DFT results

| Compound | System | Theory | Remark | Adsorbate-induced VL shift vs. the surface before adsorption [eV] |
|---|---|---|---|---|
| a-SiO2 (4.1 OH/nm²) | reacted HNEt2 (turned into C4H12N (with H from the slab, with no bond to the surface)), adsorbate coverage of 0.69 per nm² | r2SCAN on r2SCAN+rVV10 geometries | one small patch, and a learned potential made the glass; the surface is metastable, as it has a lower form; other products may be lower | -0.67 |
| fluorinated (001) surface of monoclinic HfO2 with a bridging F coverage of 7.6 nm⁻² | reacted SiMe3Cl (split into C3H9Si (on O) and Cl (on Hf)), adsorbate coverage of 0.95 per nm² | r2SCAN on r2SCAN+rVV10 geometries | one of several forms of this termination; the surface is metastable, as it has a lower form; other products may be lower | -0.31 |
| silicon (100) surface in the 2×1 reconstruction with one chlorine atom bonded to each dimer atom | reacted ClF3 (split into Cl (on Si) and 3 × F (on Si)), adsorbate coverage of 0.85 per nm² | r2SCAN on r2SCAN+rVV10 geometries | other products may be lower | 0.02 |
| amorphous Si3N4 with 4.3 NH2 and 4.3 NH per nm² | intact adsorbed AlEt3, coverage 0.86 per nm² | r2SCAN on r2SCAN+rVV10 geometries | one small patch, and a learned potential made the glass; the surface is metastable, as it has a lower form | 1.10 |
| amorphous Al2O3 with 7.2 OH per nm² | reacted PCl3 (split into Cl2P (on O) and HCl (with H from the slab, with no bond to the surface)), coverage 0.90 per nm² | r2SCAN on r2SCAN+rVV10 geometries | one small patch, and a learned potential made the glass; the surface is metastable, as it has a lower form; other products may be lower | 0.29 |